DFT results

HgAgNaSiSeTe3 (No. 1) by DFT-LDA (remark: doubtful: the cell and its end members may not have kept one structure) → E_mix (ref. Ag2HgSiSeTe3 and Na2HgSiSeTe3, both Cm) 9.394 meV atom⁻¹